Simulation summary

r2SCAN predicts that Li2GeTeO6 (R3) has a modulus of elasticity in shear of 39.4 GPa, a Young's modulus of elasticity of 103 GPa, a lateral contraction ratio ν of 0.31, a ρ of 4.96 g/cm³, a K of 78.0 GPa and a universal elastic anisotropy (A$_U$) of 8.9.
r2SCAN gives Ga$_2$AgBa$_8$ (C2/m, No. 12) a modulus of elasticity in shear of 8.2 GPa, a Young's modulus of elasticity of 20.6 GPa, a lateral contraction ratio ν of 0.25, a ρ of 4.56 g/cm³, a K of 13.5 GPa and a universal elastic anisotropy (A$_U$) of 0.59.
r2SCAN predicts that Sr3In2GeSi (Imm2) has a modulus of elasticity in shear of 29.2 GPa, a Young's modulus of elasticity of 70.9 GPa, a lateral contraction ratio ν of 0.22, a ρ of 4.63 g/cm³, a K of 40.9 GPa and a universal elastic anisotropy (A$_U$) of 0.22.
r2SCAN gives Ga$_5$VTi$_4$ (P4/mmm, No. 123) a modulus of elasticity in shear of 78.5 GPa, a Young's modulus of elasticity of 194 GPa, a lateral contraction ratio ν of 0.23, a ρ of 6.45 g/cm³, a K of 121 GPa and a universal elastic anisotropy (A$_U$) of 0.78.
r²SCAN+rVV10 gives C$_6$H$_{12}$CoN$_8$O$_8$ (P$\bar{1}$, No. 2) a modulus of elasticity in shear of 8.4 GPa, a Young's modulus of elasticity of 22.2 GPa, a lateral contraction ratio ν of 0.33, a ρ of 1.84 g/cm³, a K of 15.1 GPa and a universal elastic anisotropy (A$_U$) of 5.4.
r2SCAN predicts that Pd$_4$B (C2/c, No. 15) has a modulus of elasticity in shear of 38.3 GPa, a Young's modulus of elasticity of 107 GPa, a lateral contraction ratio ν of 0.40, a ρ of 10.7 g/cm³, a K of 169 GPa and a universal elastic anisotropy (A$_U$) of 0.11.
r2SCAN predicts that Nb$_7$SrO$_9$ (P4/mmm, No. 123) has a modulus of elasticity in shear of 126 GPa, a Young's modulus of elasticity of 316 GPa, a lateral contraction ratio ν of 0.26, a ρ of 6.77 g/cm³, a K of 214 GPa and a universal elastic anisotropy (A$_U$) of 0.50.
r2SCAN gives Sc$_4$AsPTe$_2$ (P2/m, No. 10) a modulus of elasticity in shear of 54.1 GPa, a Young's modulus of elasticity of 133 GPa, a lateral contraction ratio ν of 0.23, a ρ of 5.01 g/cm³, a K of 80.9 GPa and a universal elastic anisotropy (A$_U$) of 0.39.
r2SCAN predicts that Rh$_8$Mo (I4/mmm, No. 139) has a modulus of elasticity in shear of 161 GPa, a Young's modulus of elasticity of 406 GPa, a lateral contraction ratio ν of 0.26, a ρ of 12.2 g/cm³, a K of 283 GPa and a universal elastic anisotropy (A$_U$) of 0.36.
r²SCAN+U gives tetragonal BaYMn2O5 (P4/nmm) a modulus of elasticity in shear of 71.6 GPa, a Young's modulus of elasticity of 183 GPa, a lateral contraction ratio ν of 0.27, a ρ of 5.86 g/cm³, a K of 127 GPa and a universal elastic anisotropy (A$_U$) of 0.75.
r²SCAN+rVV10 gives damaraite (Pb$_3$O$_3$HCl) a modulus of elasticity in shear of 14.1 GPa, a Young's modulus of elasticity of 37.0 GPa, a lateral contraction ratio ν of 0.31, a ρ of 7.82 g/cm³, a K of 32.3 GPa and a universal elastic anisotropy (A$_U$) of 1.7.
r2SCAN predicts that MgZr5Sb3 (P63/mcm) has a modulus of elasticity in shear of 62.1 GPa, a Young's modulus of elasticity of 157 GPa, a lateral contraction ratio ν of 0.26, a ρ of 7.23 g/cm³, a K of 110 GPa and a universal elastic anisotropy (A$_U$) of 0.30.
r²SCAN+rVV10 predicts that PdIrBa$_2$N (P4/mmm, No. 123) has a modulus of elasticity in shear of 32.6 GPa, a Young's modulus of elasticity of 85.1 GPa, a lateral contraction ratio ν of 0.31, a ρ of 8.00 g/cm³, a K of 65.2 GPa and a universal elastic anisotropy (A$_U$) of 4.5.
r2SCAN predicts that CaRuGe3 (P63/mmc) has a modulus of elasticity in shear of 43.9 GPa, a Young's modulus of elasticity of 116 GPa, a lateral contraction ratio ν of 0.32, a ρ of 6.43 g/cm³, a K of 106 GPa and a universal elastic anisotropy (A$_U$) of 1.1.
r2SCAN predicts that Ca3TlN (Pm-3m) has a modulus of elasticity in shear of 38.0 GPa, a Young's modulus of elasticity of 92.0 GPa, a lateral contraction ratio ν of 0.21, a ρ of 4.73 g/cm³, a K of 53.0 GPa and a universal elastic anisotropy (A$_U$) of 0.15.
r²SCAN+rVV10 gives C20H20N6NiO10 (P-1) a modulus of elasticity in shear of 6.1 GPa, a Young's modulus of elasticity of 16.7 GPa, a lateral contraction ratio ν of 0.37, a ρ of 1.79 g/cm³, a K of 18.0 GPa and a universal elastic anisotropy (A$_U$) of 10.
r²SCAN+U predicts that V$_2$HfSr$_3$O$_9$ (C2, No. 5) has a modulus of elasticity in shear of 102 GPa, a Young's modulus of elasticity of 254 GPa, a lateral contraction ratio ν of 0.25, a ρ of 6.19 g/cm³, a K of 167 GPa and a universal elastic anisotropy (A$_U$) of 0.03.
r2SCAN predicts that MgPd9Ga2 (P4/mmm) has a modulus of elasticity in shear of 40.4 GPa, a Young's modulus of elasticity of 112 GPa, a lateral contraction ratio ν of 0.39, a ρ of 10.5 g/cm³, a K of 164 GPa and a universal elastic anisotropy (A$_U$) of 2.4.
r2SCAN predicts that Zr4AuGeC2 (P-6m2) has a modulus of elasticity in shear of 68.4 GPa, a Young's modulus of elasticity of 179 GPa, a lateral contraction ratio ν of 0.31, a ρ of 8.14 g/cm³, a K of 153 GPa and a universal elastic anisotropy (A$_U$) of 0.10.
r2SCAN predicts that PdP$_2$O$_6$ (Pmna, No. 53) has a modulus of elasticity in shear of 19.6 GPa, a Young's modulus of elasticity of 49.7 GPa, a lateral contraction ratio ν of 0.27, a ρ of 3.59 g/cm³, a K of 27.8 GPa and a universal elastic anisotropy (A$_U$) of 3.7.
r2SCAN gives WVP$_2$ (P$\bar{3}$m1, No. 164) a modulus of elasticity in shear of 156 GPa, a Young's modulus of elasticity of 376 GPa, a lateral contraction ratio ν of 0.21, a ρ of 8.92 g/cm³, a K of 210 GPa and a universal elastic anisotropy (A$_U$) of 0.79.
r2SCAN predicts that La3Fe7Ga2 (R-3m) has a modulus of elasticity in shear of 39.1 GPa, a Young's modulus of elasticity of 101 GPa, a lateral contraction ratio ν of 0.30, a ρ of 7.50 g/cm³, a K of 82.8 GPa and a universal elastic anisotropy (A$_U$) of 0.55.
Measurements on V11Ge8 (Pnma) find a density of 6.89 g/cm³ (orthorhombic). r2SCAN gives V$_{11}$Ge$_8$ (Pnma, No. 62) a modulus of elasticity in shear of 101 GPa, a Young's modulus of elasticity of 241 GPa, a lateral contraction ratio ν of 0.19, a ρ of 7.06 g/cm³, a K of 129 GPa and a universal elastic anisotropy (A$_U$) of 0.06.
r2SCAN gives RhFe$_4$Zr (F$\bar{4}$3m, No. 216) a modulus of elasticity in shear of 80.1 GPa, a Young's modulus of elasticity of 208 GPa, a lateral contraction ratio ν of 0.30, a ρ of 8.41 g/cm³, a K of 173 GPa and a universal elastic anisotropy (A$_U$) of 0.09.
r2SCAN gives Ti2Pd3Zn (P4mm) a modulus of elasticity in shear of 45.1 GPa, a Young's modulus of elasticity of 124 GPa, a lateral contraction ratio ν of 0.38, a ρ of 8.82 g/cm³, a K of 166 GPa and a universal elastic anisotropy (A$_U$) of 8.2.
r2SCAN gives Au$_5$Sc (C2/m, No. 12) a modulus of elasticity in shear of 26.0 GPa, a Young's modulus of elasticity of 73.2 GPa, a lateral contraction ratio ν of 0.41, a ρ of 15.9 g/cm³, a K of 134 GPa and a universal elastic anisotropy (A$_U$) of 2.0.
r2SCAN gives ScLu$_3$O$_6$ (R$\bar{3}$, No. 148) a modulus of elasticity in shear of 75.3 GPa, a Young's modulus of elasticity of 196 GPa, a lateral contraction ratio ν of 0.30, a ρ of 8.27 g/cm³, a K of 167 GPa and a universal elastic anisotropy (A$_U$) of 0.22.
r²SCAN+rVV10 predicts that Pt$_5$PdSe$_{12}$ (C2/m, No. 12) has a modulus of elasticity in shear of 25.8 GPa, a Young's modulus of elasticity of 65.2 GPa, a lateral contraction ratio ν of 0.27, a ρ of 8.56 g/cm³, a K of 32.5 GPa and a universal elastic anisotropy (A$_U$) of 3.7.
r2SCAN predicts that Rh8Zn5B4 (Cmmm) has a modulus of elasticity in shear of 86.5 GPa, a Young's modulus of elasticity of 229 GPa, a lateral contraction ratio ν of 0.32, a ρ of 9.78 g/cm³, a K of 216 GPa and a universal elastic anisotropy (A$_U$) of 0.28.
In experiments on In2Se (phase not stated), the density is 6.17 g/cm³. r²SCAN+rVV10 gives In$_2$Se (indium(I) selenide) (Cmcm, No. 63) a modulus of elasticity in shear of 22.3 GPa, a Young's modulus of elasticity of 56.8 GPa, a lateral contraction ratio ν of 0.27, a ρ of 6.52 g/cm³, a K of 41.5 GPa and a universal elastic anisotropy (A$_U$) of 2.2.
r2SCAN gives CaSc2Se3 (Immm) a modulus of elasticity in shear of 45.6 GPa, a Young's modulus of elasticity of 114 GPa, a lateral contraction ratio ν of 0.24, a ρ of 4.63 g/cm³, a K of 74.1 GPa and a universal elastic anisotropy (A$_U$) of 1.0.
r2SCAN gives Pd$_2$RhY$_8$ (C2/m, No. 12) a modulus of elasticity in shear of 21.0 GPa, a Young's modulus of elasticity of 56.3 GPa, a lateral contraction ratio ν of 0.34, a ρ of 5.91 g/cm³, a K of 58.5 GPa and a universal elastic anisotropy (A$_U$) of 0.98.